Calculated properties

Within r2SCAN+rVV10, the Ru_{Ir} defect in Ti2IrSi2 (C2/m) (1 in 6) is found to have a substitution energy of 0.47 eV.